Calculated properties

When an O atom (of a hydroxyl; neighbours Ga at 1.95 Å (which has 4 O), Ga at 2.07 Å (5 O), In at 2.53 Å (6 O); H at 0.981 Å; 0.98 Å from the defect) at interstitial H (charge -1; as a hydroxyl; nearest metals Ga at 2.5 Å, Ga at 2.5 Å, Zn at 2.6 Å, Zn at 3.0 Å and In at 3.3 Å) in InGaZnO4 (amorphous) is calculated with r2SCAN ΔSCF (remark: a learned potential made the glass; it may ionize in a larger cell; metals trap two of the electrons, and in HSE06 such forms are almost never as stable as charge +1; includes a lasting rearrangement of the glass; without the cell's charged background, about 0.2 eV higher per unit of positive charge), the O 1s binding energy relative to the average for oxygen in the defect-free film is 1.54 eV.

We ran HSE06 ΔSCF on an O atom (bonded to 3 Al at 1.76 to 1.83 Å; 2.4 Å from the defect's centre; 3.8 Å into the amorphous Al2O3 from the interface) at an O vacancy (charge +2; 3.1 Å into the amorphous Al2O3 from the interface) in a stack of amorphous Al2O3 capped with amorphous ZrO2 (remark: atoms' shifts narrowly missed their lab check; one small model of the interface; includes a wider rearrangement of the stack; atoms move off their sites; the defect has rebonded away from its first site) and found that its O 1s chemical shift relative to the same atom in the absence of the defect is 0.92 eV.

When an O atom (bonded to Mo, and to Hf of the surface) of intact adsorbed MoO2Cl2 on fluorinated monoclinic HfO2(001), with 7.6 bridging F per nm² (coverage 0.95 per nm²) is calculated with r2SCAN ΔSCF on r2SCAN+rVV10 geometries (remark: not checked against measurements; one of several forms of this termination; the surface is metastable, as it has a lower form; partly dissociated, with a bond stretched by over 18%), the O 1s core-electron binding energy shift (ΔCEBE) relative to O bound to Mo in an isolated MoO2Cl2 molecule is -1.49 eV, the initial-state contribution to the O 1s core-level shift relative to O bonded to Mo in gas-phase MoO2Cl2 is -0.08 eV and the final-state relaxation contribution to the O 1s chemical shift from oxygen bonded to molybdenum in the free MoO2Cl2 molecule is -1.41 eV.

We ran HSE06 ΔSCF on r2SCAN geometries on an O atom (neighbours Ga at 1.84 Å (which has 4 O), Ga at 1.87 Å (4 O), Ga at 1.88 Å (4 O); 2.75 Å from the defect) at interstitial H (charge -1; as H on metal; nearest metals Ga at 1.8 Å, Zn at 1.9 Å, In at 2.0 Å, Ga at 3.3 Å and Zn at 3.7 Å) in amorphous oxide with a metal composition of In:Ga:Zn = 2:2:1 (remark: not checked against measurements; a learned potential made the glass; usually not the lowest form at this charge; without the cell's charged background, about 0.2 eV higher per unit of positive charge) and found that its O 1s binding energy relative to the average for oxygen in the defect-free film is 0.83 eV.

We ran LAK ΔSCF on r2SCAN geometries on an O atom (of a hydroxyl; neighbours Zn at 2.01 Å (which has 6 O), In at 2.18 Å (5 O), In at 2.36 Å (6 O); H at 0.967 Å; 0.97 Å from the defect) at interstitial H (charge +1; as a hydroxyl; nearest metals Zn at 2.4 Å, In at 2.5 Å, Ga at 2.6 Å, Ga at 2.9 Å and In at 2.9 Å) in amorphous oxide with a metal composition of In:Ga:Zn = 3:1:2 (remark: a learned potential made the glass; includes a lasting rearrangement of the glass; without the cell's charged background, about 0.2 eV higher per unit of positive charge) and found that its O 1s binding energy relative to the average for oxygen in the defect-free film is 1.75 eV.

When an O atom (in C5H7O2; bonded to C, and to Zr of the surface) of reacted acetylacetone (enol) (split into C5H7O2 (on Zr) and H (on O)) on hydroxylated (-111) face of monoclinic-phase ZrO2 bearing 4.5 bridging OH groups per square nanometer (θ = 0.75 nm⁻²) is calculated with r2SCAN ΔSCF on r2SCAN+rVV10 geometries (remark: not checked against measurements; other products may be lower), the O 1s BE shift (ref. C-bonded O in Hacac gas) is -0.99 eV, the initial-state part of the O 1s shift (relative to O bonded to C in gaseous Hacac) is 0.41 eV and the final-state (screening) part of the O 1s shift (relative to O bonded to C in gaseous Hacac) is -1.40 eV.

When the O atom (of those within 4 Å) whose 1s level changes most at an O vacancy (charge 0) in amorphous In-Ga-Zn oxide (In:Ga:Zn = 1:3:2) is calculated with r2SCAN ΔSCF (remark: not checked against measurements; a learned potential made the glass), the O 1s XPS binding energy shift from the oxygen average of the defect-free film, mean of the 3 sites coordinated to 1 In and 2 Ga is 0.38 eV and the average O 1s binding energy shift of the 3 O atoms coordinated by 1 In, 2 Ga and 1 Zn, with respect to the O average in the defect-free film is 0.50 eV.

When an O atom (of a hydroxyl; neighbours In at 2.13 Å (which has 6 O), In at 2.35 Å (6 O), In at 2.63 Å (6 O); H at 0.991 Å; 0.99 Å from the defect) at an O vacancy holding two H (charge +2; as one H on metal and a hydroxyl; the missing O was bonded to 3 In; nearest metals In at 1.8 Å, In at 2.5 Å, In at 2.7 Å, Zn at 3.3 Å and In at 3.5 Å) in amorphous oxide with a metal composition of In:Ga:Zn = 3:1:1 is calculated with HSE06 ΔSCF on r2SCAN geometries (remark: a learned potential made the glass; without the cell's charged background, about 0.2 eV higher per unit of positive charge), the O 1s binding energy relative to the average for oxygen in the defect-free film is 0.52 eV.

When an O atom (neighbours Ga at 1.84 Å (which has 4 O), Ga at 1.84 Å (4 O), Ga at 2.00 Å (5 O)) in Ga2O3 (amorphous) (quenched structure 4, no defects) is calculated with r2SCAN ΔSCF (remark: not checked against measurements; a learned potential made the glass), the O 1s binding energy relative to the average for oxygen in the defect-free film is 0.13 eV.

We ran HSE06 ΔSCF on r2SCAN geometries on a hydroxyl's O at interstitial H (charge +1) in amorphous In-Ga-Zn oxide (In:Ga:Zn = 1:2:1) (remark: a learned potential made the glass; without the cell's charged background, about 0.2 eV higher per unit of positive charge; some sites include a lasting rearrangement of the glass) and found that its avg. ΔBE(O 1s) (15 sites, vs. mean O BE of the defect-free film) is 1.36 eV, its ΔBE(O 1s) relative to the O mean in the defect-free film (min of 15 sites) is 0.75 eV and its O 1s core-level shift (CLS) from the mean O 1s BE of the defect-free film, maximum across 15 sites is 2.39 eV.

We ran r2SCAN ΔSCF on r2SCAN+rVV10 geometries on an O atom (in C3H6O2; bonded to H and C; donating an H bond to O) of reacted EtCOOH (turned into C4H9O2 (with CH3 from the slab, on Si)) on non-crystalline SiO2 carrying 4.1 Si-CH3 terminations per nm² of surface (θ = 0.69 nm⁻²) (remark: not checked against measurements; one small patch, and a learned potential made the glass; other products may be lower) and found that its core-level O 1s binding-energy shift (relative to O bonded to H and C in gaseous EtCOOH) is -2.11 eV, its initial-state part of the O 1s shift (relative to O bonded to H and C in gaseous EtCOOH) is -1.21 eV and its final-state (screening) part of the O 1s shift (relative to O bonded to H and C in gaseous EtCOOH) is -0.90 eV.

We ran r2SCAN ΔSCF on HSE06 geometries on an O atom (bonded to 2 Si at 1.62 to 1.66 Å with an angle of 156°; 2.5 Å from the defect's centre; 0.3 Å into the amorphous SiO2 from the interface) at an O vacancy (charge 0; 0.5 Å into the amorphous SiO2 from the interface) in a stack of SiO2-covered Si(001) (remark: atoms' shifts narrowly missed their lab check; one small model of the interface) and found that its O 1s chemical shift relative to the same atom in the absence of the defect is -0.22 eV.

When an O atom (bonded to 2 Si at 1.60 to 1.67 Å with an angle of 137°; 3.2 Å from the defect's centre; 1.0 Å into the amorphous SiO2 from the Si/SiO2 interface at the channel's lower face) at a Si dangling bond (backed by three Si) (charge -1; 0.4 Å into the Si from the Si/SiO2 interface at the channel's lower face) in a stack of Al-incorporated HfO2/SiO2 on Si(001) is calculated with PBEsol ΔSCF on HSE06 geometries (remark: atoms' shifts narrowly missed their lab check; one small model of the interface), the shift in the oxygen 1s binding energy from its average in the interior of the amorphous SiO2 on the channel's upper face in the structure without the defect is -1.06 eV, the initial-state part of the O 1s shift (relative to the mean line inside the amorphous SiO2 on the channel's upper face without the defect) is -0.24 eV and the final-state (screening) part of the O 1s shift (relative to the mean line inside the amorphous SiO2 on the channel's upper face without the defect) is -0.82 eV.

When an O atom (bonded to 2 Ti at 1.87 to 1.98 Å and 1 Hf at 2.03 Å; 1.6 Å into the monoclinic HfO2(010) from the electrode's outer plane) in a stack of MIM structure with a monoclinic HfO2(010) dielectric, TiN(001) electrodes and 7.5 × 10¹⁴ cm⁻² of excess O is calculated with r2SCAN ΔSCF (remark: atoms' shifts narrowly missed their lab check; one small model of the interface; the shift's zero is unsure by a few tenths of an eV), the ΔE_B(O 1s) relative to the m-HfO2(010) average taken 3–5.5 Å from the metal electrode is -0.82 eV.

When an O atom (bonded to N) of intact adsorbed N2O on bare Si(100) in the p(2×2) buckled-dimer reconstruction (θ = 0.85 nm⁻²) is calculated with PBEsol ΔSCF on r2SCAN+rVV10 geometries (remark: not checked against measurements; at best metastable, as a reacted form is lower; less sure, as electrons probably drifted into a level that the hole pulls down), the O 1s core-electron binding energy shift (ΔCEBE) relative to O bound to N in an isolated N2O molecule is -5.89 eV.

When an O atom (bonded to C, and to 2 Al of the surface) of intact adsorbed HCHO on pristine NiAl(110) (θ = 1.08 nm⁻²) is calculated with RPBE ΔSCF on r2SCAN+rVV10 geometries (remark: not checked against measurements), the O 1s binding energy plus the adsorbate-free surface's work function minus the 1s binding energy of O bonded to C in gaseous HCHO is -3.63 eV.